Computed values

Rb₄CuPu₃O₁₂ (space group No. 1)
functional: r2SCAN+U
total magnetic moment per atom: 0.1 μ_B/atom

Sr₄P (space group No. 221)
functional: r2SCAN+rVV10
E_form: -0.5 eV per atom